Formula & Case & Functional & Remark & Quadrupole coupling C_Q of ¹⁷O [MHz] & Field-gradient asymmetry η \\
\hline
amorphous InGaZnO$_{4}$ quenched at 270 K/ps & O atom (bonded to 1 In, 1 Ga and 1 Zn; 3.56 Å from the defect) at an O vacancy (charge +2; the missing O was bonded to 1 In, 1 Ga and 1 Zn; nearest metals Zn at 2.0 Å, In at 2.3 Å, Ga at 2.5 Å, Zn at 3.1 Å and In at 3.3 Å) & r²SCAN & such values missed their lab check; a learned potential made the glass & 4.63 & 0.08 \\